With ωB97M-V//ωB97X-D3(BJ), we obtain for gaseous GaCl2(hmds) (name: (bis(trimethylsilyl)amido)dichlorogallium) a N 2p character of the vertically ionized orbital of 63 %, a C 2p character of the vertically ionized orbital of 24 % and a r.m.s. radius of the orbital that loses an electron on vertical ionisation of 2.0 angstrom.